DFT results

Task: estimate the r2SCAN+rVV10 result for the reaction Ru(dmpd)2 → C14H21Ru* + H* (by C-H scission; Ru(dmpd)2 = bis(2,4-dimethylpentadienyl)ruthenium) at a full inhibitor layer of bis(dimethylamino)dimethylsilane (bound by SiMe2(NMe2)2 → SiC6H17N2* + ½ H2; 1.9 per nm²), less one molecule per cell, on bare Ru(0001) (1.57 nm² cell) (remark: not checked against measurements; a higher saddle may lie on the way; a spectator ligand has slipped on or left its metal; an unconfirmed saddle; the inhibitors move aside, over an unknown barrier).
Answer: ΔE‡ relative to the separated reactants -0.93 eV and TS energy on the inhibited surface relative to that on the uninhibited surface, each at its best site 2.72 eV

Q: What does CCSD(T)//ωB97X-D3(BJ) give for the dipolar dissociation (DD) channel e + PH2(CF3) → H⁻ + [PH(CF3)]⁺ + e (gas phase, rearranged cation) (remark: not checked against measurements)?
A: The Eth (thermochemical, 0 K) is 11.17 eV.

Q: What does HSE06-D3(BJ)//r2SCAN+rVV10 give for the reaction H2O → OH* + H* (dissociative adsorption) on bare α-quartz SiO2(0001), closed by siloxane bridges (1.44 nm² cell) (remark: not checked against measurements)?
A: The E(pre-reaction complex) − E(surface) − E(gas-phase reactant) is -0.18 eV and the reaction energy (from the separated reactants to the product, at the best site found) is 1.57 eV.

Task: estimate the r2SCAN meta-GGA result for La–Si co-doped polar o-phase Hf0.5Zr0.5O2 (Pca2_1) with La on 12.5% and Si on 6.25% of cation sites, compensated by vacancies on 3.12% of O sites (fully relaxed, single Hf13Zr13La4Si2O62 SQS) (remark: not checked against measurements; the polar phase is strongly distorted).
Answer: ⟨ε∞⟩ 4.61

Task: estimate the PBEsol on r2SCAN+rVV10 geometries result for a free-standing (111) film of 5 cation layers cut from polar orthorhombic (Pca21) ZrO2 (polar axis c, with 1 × (NH2⁻ added on the positive face and H⁺ added on the negative face) per 46 Å² cell) (remark: not checked against measurements; sensitive to the arrangement of H).
Answer: ΔE_vac (P+ surface minus P− surface) 0.03 eV

Task: estimate the HSE06 hybrid DFT result for interstitial Au in monoclinic HfO2 in P21/c (net spin 1 μB at charge +2 and 0 μB at charge +1) (remark: one charge is never the lowest (negative U); one vibration describes it poorly; such values missed their lab check).
Answer: S (q = +2, from the q = +1 geometry) 130, accepting-mode phonon energy ħΩ for charge state +2, along the +2/+1 configuration coordinate 12 meV, S (q = +1, from the q = +2 geometry) 120, accepting-mode phonon energy ħΩ for charge state +1, along the +2/+1 configuration coordinate 12 meV and full width at half maximum of the emission band at 0 K for electron capture at charge +2 0.38 eV

Q: What does r2SCAN+rVV10 give for polar orthorhombic (Pca21) Hf0.5Zr0.5O2 with Sc on 6.25% of the cation sites and F on 3.12% of the anion sites (stress-free, one quasi-random Hf15Zr15Sc2O62F2 cell, uniform polarization reversal with oxygen crossing the cation planes, through Pbcm) (remark: not checked against measurements)?
A: The switching barrier Eb is 140.1 meV per formula unit, the reaction energy of polarization switching, E_final − E_initial, without dopant rearrangement is 1.1 meV per formula unit and the Ps along c (ΔP/2) is 65.6 μC/cm2.

Q: What does LAK on r2SCAN geometries give for an O atom (bonded to 2 In and 2 Ga; to 2 In and 1 Ga without the defect; 2.92 Å from the defect) at an O vacancy holding one H (charge +1; as H on metal; the missing O was bonded to 3 In and 1 Ga; nearest metals Ga at 1.7 Å, In at 2.2 Å, In at 2.5 Å, Ga at 3.3 Å and In at 3.4 Å) in amorphous In-Ga oxide (In:Ga = 3:1) (remark: such values missed their lab check; a learned potential made the glass)?
A: The ¹⁷O quadrupolar coupling constant C_Q is 2.56 MHz.

Q: What does r2SCAN + a Boltzmann size-effect model give for bcc vanadium metal (orientation-averaged, single crystal, diffuse surface scattering (p = 0)) (remark: not checked against measurements; the mean free path is too short for Boltzmann transport to be reliable)?
A: The resistivity of a 5 nm wide square wire at 295 K is 36.0 μΩ-cm, the resistivity of a 10 nm wide square wire at 295 K is 32.6 μΩ-cm, the resistivity of a 20 nm wide square wire at 295 K is 31.0 μΩ-cm and the resistivity of a 50 nm wide square wire at 295 K is 30.1 μΩ-cm.

Q: What does HSE06 hybrid DFT give for O vacancy near the amorphous Al2O3/amorphous InGa3Zn2O8 interface (4.9 Å into the amorphous InGa3Zn2O8 from interface 1, total charge 0, reaction: the O vacancy + H2 → 2 H on its cations) (remark: one path at one site in one model; not checked against measurements)?
A: The initial-state energy relative to the isolated neutral site and gas-phase H2 is 0.35 eV, the transition-state energy relative to the isolated neutral site and gas-phase H2 is 1.24 eV and the final-state energy on the reaction path, measured from the unreacted neutral site and isolated H2 is 0.13 eV.

Task: estimate the a collision-limit estimate on PBE0-D3(BJ) result for the gas-phase reaction Zr(NMe2)3(OH) → Zr(NMe2)3 + OH (remark: not checked against measurements).
Answer: upper-bound log10 k(p→∞) at 200 °C, with k in s⁻¹ -40.1, upper-bound log10 k(p→∞) at 300 °C, with k in s⁻¹ -30.3 and upper-bound log10 k(p→∞) at 400 °C, with k in s⁻¹ -23.3

Task: estimate the r2SCAN+rVV10//rev-vdW-DF2 result for SiHCl2(a) → SiCl2(a) + H(a) on the Si-terminated (10-12) face of TaSi2 (remark: the same calculation in rev-vdW-DF2 missed its lab check).
Answer: intrinsic activation energy of the surface step, from the adsorbed reactant 0.27 eV

Q: What does HSE06 (relaxed in HSE06) give for O_i in a-In-Ga-Zn-O (In:Ga:Zn = 1:4:1) (site where it relaxes to a peroxide ion in the 0 charge state, one O coordinated to In at 2.19 and 2.19 Å, the other to Ga at 1.87 Å and In at 2.27 Å, Fermi level at the CBM, relative to ½O2) (remark: a learned potential made the glass; not checked against measurements, and a related check on crystals missed; one site in one model; includes a lasting rearrangement of the glass)?
A: The defect formation energy, q = -2 is -2.43 eV.

Task: estimate the ωB97X-D3(BJ) result for gaseous HfI3 (name: hafnium triiodide).
Answer: E_ZPE 0.047 eV

Task: estimate the r2SCAN meta-GGA result for N at the symmetric Σ7 [-111] tilt grain boundary on the (321) plane in bcc Mo (one impurity atom per 0.93 nm²) (remark: not checked against measurements).
Answer: free-surface segregation energy from an interstitial site in bulk Mo (negative if bound), solute left where the cleavage finds it -2.18 eV

Q: What does r2SCAN on r2SCAN+rVV10 geometries give for a vacancy of O at the head-to-tail 90° domain wall on (101) in tetragonal PbTiO3 (defect charge +2, position (0.5, 0, 0.5) in the cell of the nonpolar reference structure, wall area per defect 89 Å²) (remark: not checked against measurements; the periodic cell distorts the wall's potential step; uncorrected for its images' field, which can attract the wall)?
A: The binding energy of the defect to the domain wall, positive for attraction is 0.252 eV and the energy difference between the two domains (absolute value) is 0.002 eV.